Simulation summary

Q: What does PBEsol + Boltzmann transport with a constant relaxation time give for Cu4NaSb2 (R-3m, no. 166) (r2SCAN-optimized geometry) (remark: the same calculation in r2SCAN missed its lab check on Hall coefficients for a constant mean free path; the mean Hall coefficient's sign depends on the scattering that is assumed; so anisotropic that a polycrystal's value can lie far from the mean; numerically unsure, as it hardly conducts in one direction)?
A: The ordinary low-field Hall coefficient R_H for B ∥ a at 295 K (negative for electrons) is -4.71 ×10⁻¹⁰ m³/C, the low-field ordinary R_H (295 K, H ∥ c) is 3.44 ×10⁻¹⁰ m³/C and the direction-averaged initial slope dρ_H/dB of the ordinary Hall resistivity at 295 K (negative if electron-like) is -1.99 ×10⁻¹⁰ m³/C.

Q: What does RPBE-D3//r2SCAN+rVV10 give for Hf(NEt2)4 adsorbed on hydroxylated α-Al2O3(0001), with 15.3 bridging OH per nm² (coverage 0.73 per nm², intact) (remark: not checked against measurements)?
A: The energy of adsorption, negative when adsorption is favorable is -1.35 eV.

Task: estimate the PBE0-D3(BJ)//ωB97X-D3(BJ) result for the gas-phase EI fragmentation pathway TaCl4(OSiH3) + e⁻ → TaCl3(OSiH3) + Cl⁺ + 2e⁻ (remark: not checked against measurements).
Answer: thermochemical threshold at 0 K 16.84 eV

Task: estimate the B2GP-PLYP-D3(BJ)//ωB97X-D3(BJ) result for the gas-phase dissociative ionization e⁻ + Hf(NH2)2(NMe2) → Hf(NH2)(NMe2)⁺ + NH2 + 2 e⁻ (remark: not checked against measurements).
Answer: thermochemical threshold at 0 K 10.25 eV

Q: What does DD-PBE0 on r2SCAN+rVV10 geometries give for an anatase TiO2 supercell of 8 formula units with 1 Ti replaced by Sr and 2 H added interstitially (stress-free P2 structure, lowest-energy arrangement identified) (remark: not checked against measurements)?
A: The calculated band gap is 3.7 eV.

Q: What does transition-state theory on r2SCAN+rVV10 give for the etch step SOCl2(g) → Cl (on 1 Hf) + SOCl (on 1 Hf and 1 O) (SOCl2 breaking its S-Cl bond) on clean surface of amorphous HfO2 (surface area of 1.19 nm² per cell) (remark: not checked against measurements; one patch of a glass that a learned potential made)?
A: The log10 of the rate constant (s⁻¹) from the adsorbed state at 25 °C is 6.6, the log10 of the rate constant (s⁻¹) from the adsorbed state at 250 °C is 8.9 and the log10 of the rate constant (s⁻¹) from the adsorbed state at 600 °C is 10.1.

Task: estimate the LC-ωPBE-D3(BJ)/SMD//B3LYP-D4 result for the aqueous cleavage of the Si-O bond of Si(CH3)(OH)2-OSiH3 (a cluster model of a low-k organosilicate) by HF with acetic acid (microsolvated by 3 additional H2O, c(preassociated etchant) = 1 mol/L, competing associative path, not the lowest path found) (remark: this method missed its lab check).
Answer: Gibbs free energy barrier at 25 °C (largest rise from the reactants or any preceding minimum) 61.4 kJ/mol

Q: What does r2SCAN give for wurtzite AlN alloyed with Lu at 50% of the cation sites (zero stress, single Al24Lu24N48 SQS, homogeneous polarization switching via the nonpolar h-BN-like phase) (remark: the same calculation in r2SCAN+rVV10 missed its lab check; real films switch at far lower fields)?
A: The E_c,int from the path's maximum slope, forward direction is 12.6 MV/cm and the E_c (intrinsic, max. path slope, backward) is 12.7 MV/cm.

Task: estimate the r2SCAN+rVV10//rev-vdW-DF2 result for NH2 adsorbed on Rh(111) precovered with 1.9 (Cp) per nm² (1.57 nm² cell) (remark: the same calculation in rev-vdW-DF2 missed its lab check on clean surfaces; the slab's lower magnetic state isn't used; the clean surface's cell may differ in width).
Answer: ΔΔE_ads vs. clean surface (positive = weaker binding) 0.17 eV

Task: estimate the r2SCAN+rVV10//rev-vdW-DF2 result for AlCu(0 0 1) surface (C2/m, no. 12) (outer planes as cut: Al/Cu/Cu/Al2Cu at depths of 0.0/1.2/1.3/2.6 Å, axes: 12.1 × 4.1 × 6.9 Å) (remark: not checked against measurements).
Answer: surface energy σ (at mid-range chemical potentials) 2.2 J/m^2

Q: What does r2SCAN+rVV10//rev-vdW-DF2 give for the reaction Ru(tmm)* → Ru* + tmm* on Ru(10-11) (tmm: trimethylenemethane) (remark: this method puts whole depositions too far uphill)?
A: The surface reaction energy ΔE, each adsorbate in its own cell is 0.00 eV.

Task: estimate the r2SCAN+rVV10 result for a 6-atom Sb cluster on TiN(111), with a full layer of NH in the places of the next N (lowest flat-lying form) (remark: the flat form may be barely stable, or a saddle; an idealized termination; the flat form isn't level).
Answer: shortest Sb-Sb distance in the cluster 2.67 angstrom, min. distance to a surface hydrogen atom 2.62 angstrom, sum of the Bader charges of the cluster atoms -0.37 e, sum of the Hirshfeld spin moments of the cluster atoms 0.4 μ_B and cluster–support adhesion energy, E_adh (gas-phase cluster fixed in the adsorbed geometry as reference, positive for binding) 1.68 eV